Simulation summary

Within Boltzmann equation in r2SCAN+rVV10, with Hg's mass set to 112.4, Mg2HgCdSe4 in I-42m (temperature: 300, grain: 20, mass of: Hg, mass: 112.4) is found to have a κl,avg (300 K, BTE, r2SCAN, mass of one element modified) of 2.51 W m⁻¹ K⁻¹, a largest principal value of the r2SCAN BTE lattice thermal conductivity tensor at room temperature with the mass of one element artificially altered of 2.82 W m⁻¹ K⁻¹, a minimum over directions of the lattice thermal conductivity κl at room temperature from r2SCAN Boltzmann transport with mass substitution on one element of 1.88 W m⁻¹ K⁻¹, a ratio of κph along the most conductive direction to that along the least conductive at room temperature with one element assigned a different mass (Boltzmann transport, r²SCAN meta-GGA) of 1.50, a κ_lat (avg., isotopically pure, 300 K, r2SCAN-BTE, mass of one element modified) of 2.55 W m⁻¹ K⁻¹ and a r²SCAN BTE mode-averaged phonon linewidth normalized by frequency at room temperature with mass substitution on one element of 2.35 %. Within Boltzmann equation in r2SCAN, with Zn's mass set to 24.3, Zn4Ta2O9 in P-3c1, no. 165 (temperature: 300, mass of: Zn, mass: 24.3) is found to have a κl,avg (300 K, BTE, r2SCAN, mass of one element modified) of 3.38 W m⁻¹ K⁻¹, a largest principal value of the r2SCAN BTE lattice thermal conductivity tensor at room temperature with the mass of one element artificially altered of 3.78 W m⁻¹ K⁻¹, a minimum over directions of the lattice thermal conductivity κl at room temperature from r2SCAN Boltzmann transport with mass substitution on one element of 3.18 W m⁻¹ K⁻¹, a ratio of κph along the most conductive direction to that along the least conductive at room temperature with one element assigned a different mass (Boltzmann transport, r²SCAN meta-GGA) of 1.19, a κ_lat (avg., isotopically pure, 300 K, r2SCAN-BTE, mass of one element modified) of 3.41 W m⁻¹ K⁻¹ and a r²SCAN BTE mode-averaged phonon linewidth normalized by frequency at room temperature with mass substitution on one element of 4.15 %. Al2TeSe4 in I4/m (temperature: 300, mass of: Al, mass: 114.8) was studied in Boltzmann equation in r2SCAN+rVV10, with Al's mass set to 114.8, where its κl,avg (300 K, BTE, r2SCAN, mass of one element modified) equals 4.91 W m⁻¹ K⁻¹, its largest principal value of the r2SCAN BTE lattice thermal conductivity tensor at room temperature with the mass of one element artificially altered equals 6.55 W m⁻¹ K⁻¹, its minimum over directions of the lattice thermal conductivity κl at room temperature from r2SCAN Boltzmann transport with mass substitution on one element equals 4.09 W m⁻¹ K⁻¹, its ratio of κph along the most conductive direction to that along the least conductive at room temperature with one element assigned a different mass (Boltzmann transport, r²SCAN meta-GGA) equals 1.60, its κ_lat (avg., isotopically pure, 300 K, r2SCAN-BTE, mass of one element modified) equals 5.00 W m⁻¹ K⁻¹ and its r²SCAN BTE mode-averaged phonon linewidth normalized by frequency at room temperature with mass substitution on one element equals 1.08 %. GaAl2N3 in Cmc2_1, no. 36 (temperature: 300, mass of: Ga, mass: 27.0) was studied in Boltzmann equation in r2SCAN, with Ga's mass set to 27, where its κl,avg (300 K, BTE, r2SCAN, mass of one element modified) equals 245.47 W m⁻¹ K⁻¹, its largest principal value of the r2SCAN BTE lattice thermal conductivity tensor at room temperature with the mass of one element artificially altered equals 255.84 W m⁻¹ K⁻¹, its minimum over directions of the lattice thermal conductivity κl at room temperature from r2SCAN Boltzmann transport with mass substitution on one element equals 238.50 W m⁻¹ K⁻¹, its ratio of κph along the most conductive direction to that along the least conductive at room temperature with one element assigned a different mass (Boltzmann transport, r²SCAN meta-GGA) equals 1.07, its κ_lat (avg., isotopically pure, 300 K, r2SCAN-BTE, mass of one element modified) equals 250.16 W m⁻¹ K⁻¹ and its r²SCAN BTE mode-averaged phonon linewidth normalized by frequency at room temperature with mass substitution on one element equals 0.21 %. Within Boltzmann equation in r2SCAN, with Hg's mass set to 112.4, ordered Hg0.75Cd0.25Te in P-43m, no. 215 (temperature: 300, mass of: Hg, mass: 112.4) (remark: without scattering by electrons) is found to have a κl,avg (300 K, BTE, r2SCAN, mass of one element modified) of 1.12 W m⁻¹ K⁻¹, a largest principal value of the r2SCAN BTE lattice thermal conductivity tensor at room temperature with the mass of one element artificially altered of 1.12 W m⁻¹ K⁻¹, a minimum over directions of the lattice thermal conductivity κl at room temperature from r2SCAN Boltzmann transport with mass substitution on one element of 1.12 W m⁻¹ K⁻¹, a ratio of κph along the most conductive direction to that along the least conductive at room temperature with one element assigned a different mass (Boltzmann transport, r²SCAN meta-GGA) of 1.00, a κ_lat (avg., isotopically pure, 300 K, r2SCAN-BTE, mass of one element modified) of 1.12 W m⁻¹ K⁻¹ and a lattice thermal conductivity along the a axis at room temperature from the Boltzmann transport equation in r2SCAN with the atomic mass of one element changed of 1.12 W m⁻¹ K⁻¹. ordered Ta0.5Nb0.5WS4 in Pmm2, no. 25 (temperature: 300, mass of: S, mass: 79.0) was studied in Boltzmann equation in r2SCAN+rVV10, with S's mass set to 79 (remark: without scattering by electrons; metallic, and in good metals electrons carry most of the heat; the lattice part leaves out scattering by electrons, so may be too high), where its κl,avg (300 K, BTE, r2SCAN, mass of one element modified) equals 25.53 W m⁻¹ K⁻¹, its largest principal value of the r2SCAN BTE lattice thermal conductivity tensor at room temperature with the mass of one element artificially altered equals 39.17 W m⁻¹ K⁻¹, its minimum over directions of the lattice thermal conductivity κl at room temperature from r2SCAN Boltzmann transport with mass substitution on one element equals 1.82 W m⁻¹ K⁻¹, its ratio of κph along the most conductive direction to that along the least conductive at room temperature with one element assigned a different mass (Boltzmann transport, r²SCAN meta-GGA) equals 21.56, its κ_lat (avg., isotopically pure, 300 K, r2SCAN-BTE, mass of one element modified) equals 25.90 W m⁻¹ K⁻¹ and its lattice thermal conductivity along the a axis at room temperature from the Boltzmann transport equation in r2SCAN with the atomic mass of one element changed equals 39.17 W m⁻¹ K⁻¹. Be2TeSe in I-42d (temperature: 300, mass of: Be, mass: 40.0) was studied in Boltzmann equation in r2SCAN+rVV10, with Be's mass set to 40, where its κl,avg (300 K, BTE, r2SCAN, mass of one element modified) equals 29.50 W m⁻¹ K⁻¹, its largest principal value of the r2SCAN BTE lattice thermal conductivity tensor at room temperature with the mass of one element artificially altered equals 29.75 W m⁻¹ K⁻¹, its minimum over directions of the lattice thermal conductivity κl at room temperature from r2SCAN Boltzmann transport with mass substitution on one element equals 28.99 W m⁻¹ K⁻¹, its ratio of κph along the most conductive direction to that along the least conductive at room temperature with one element assigned a different mass (Boltzmann transport, r²SCAN meta-GGA) equals 1.03, its κ_lat (avg., isotopically pure, 300 K, r2SCAN-BTE, mass of one element modified) equals 31.58 W m⁻¹ K⁻¹ and its r²SCAN BTE mode-averaged phonon linewidth normalized by frequency at room temperature with mass substitution on one element equals 0.35 %. Within Boltzmann equation in r2SCAN, with C's mass set to 3, Sc4C3 in I-43d, no. 220 (temperature: 300, grain: 50, mass of: C, mass: 3.0) is found to have a κl,avg (300 K, BTE, r2SCAN, mass of one element modified) of 20.91 W m⁻¹ K⁻¹, a largest principal value of the r2SCAN BTE lattice thermal conductivity tensor at room temperature with the mass of one element artificially altered of 20.91 W m⁻¹ K⁻¹, a minimum over directions of the lattice thermal conductivity κl at room temperature from r2SCAN Boltzmann transport with mass substitution on one element of 20.91 W m⁻¹ K⁻¹, a ratio of κph along the most conductive direction to that along the least conductive at room temperature with one element assigned a different mass (Boltzmann transport, r²SCAN meta-GGA) of 1.00, a κ_lat (avg., isotopically pure, 300 K, r2SCAN-BTE, mass of one element modified) of 21.10 W m⁻¹ K⁻¹ and a r²SCAN BTE mode-averaged phonon linewidth normalized by frequency at room temperature with mass substitution on one element of 0.67 %. dolomite (CaMg(CO3)2) (temperature: 300, mass of: Ca, mass: 87.6) was studied in Boltzmann equation in r2SCAN, with Ca's mass set to 87.6, where its κl,avg (300 K, BTE, r2SCAN, mass of one element modified) equals 5.72 W m⁻¹ K⁻¹, its largest principal value of the r2SCAN BTE lattice thermal conductivity tensor at room temperature with the mass of one element artificially altered equals 6.07 W m⁻¹ K⁻¹, its minimum over directions of the lattice thermal conductivity κl at room temperature from r2SCAN Boltzmann transport with mass substitution on one element equals 5.01 W m⁻¹ K⁻¹, its ratio of κph along the most conductive direction to that along the least conductive at room temperature with one element assigned a different mass (Boltzmann transport, r²SCAN meta-GGA) equals 1.21, its κ_lat (avg., isotopically pure, 300 K, r2SCAN-BTE, mass of one element modified) equals 5.77 W m⁻¹ K⁻¹ and its r²SCAN BTE mode-averaged phonon linewidth normalized by frequency at room temperature with mass substitution on one element equals 2.02 %. ordered Cd0.8Zn0.2Te in I-4, no. 82 (temperature: 300, mass of: Te, mass: 32.1) was studied in Boltzmann equation in r2SCAN, with Te's mass set to 32.1, where its κl,avg (300 K, BTE, r2SCAN, mass of one element modified) equals 6.34 W m⁻¹ K⁻¹, its largest principal value of the r2SCAN BTE lattice thermal conductivity tensor at room temperature with the mass of one element artificially altered equals 6.54 W m⁻¹ K⁻¹, its minimum over directions of the lattice thermal conductivity κl at room temperature from r2SCAN Boltzmann transport with mass substitution on one element equals 5.96 W m⁻¹ K⁻¹, its ratio of κph along the most conductive direction to that along the least conductive at room temperature with one element assigned a different mass (Boltzmann transport, r²SCAN meta-GGA) equals 1.10, its κ_lat (avg., isotopically pure, 300 K, r2SCAN-BTE, mass of one element modified) equals 6.48 W m⁻¹ K⁻¹ and its r²SCAN BTE mode-averaged phonon linewidth normalized by frequency at room temperature with mass substitution on one element equals 0.99 %. Within Boltzmann equation in r2SCAN, with Hf's mass set to 45, Hf7B6CN2 in Cmmm, no. 65 (temperature: 300, mass of: Hf, mass: 45.0) (remark: without scattering by electrons; metallic, and in good metals electrons carry most of the heat; the lattice part leaves out scattering by electrons, so may be too high) is found to have a κl,avg (300 K, BTE, r2SCAN, mass of one element modified) of 28.65 W m⁻¹ K⁻¹ and a κ_lat (avg., isotopically pure, 300 K, r2SCAN-BTE, mass of one element modified) of 30.65 W m⁻¹ K⁻¹. 9R perovskite BaSiO3 (temperature: 300, mass of: Si, mass: 72.6) was studied in Boltzmann equation in r2SCAN, with Si's mass set to 72.6, where its κl,avg (300 K, BTE, r2SCAN, mass of one element modified) equals 3.29 W m⁻¹ K⁻¹, its largest principal value of the r2SCAN BTE lattice thermal conductivity tensor at room temperature with the mass of one element artificially altered equals 4.05 W m⁻¹ K⁻¹, its minimum over directions of the lattice thermal conductivity κl at room temperature from r2SCAN Boltzmann transport with mass substitution on one element equals 2.91 W m⁻¹ K⁻¹, its ratio of κph along the most conductive direction to that along the least conductive at room temperature with one element assigned a different mass (Boltzmann transport, r²SCAN meta-GGA) equals 1.39, its κ_lat (avg., isotopically pure, 300 K, r2SCAN-BTE, mass of one element modified) equals 3.30 W m⁻¹ K⁻¹ and its r²SCAN BTE mode-averaged phonon linewidth normalized by frequency at room temperature with mass substitution on one element equals 4.49 %.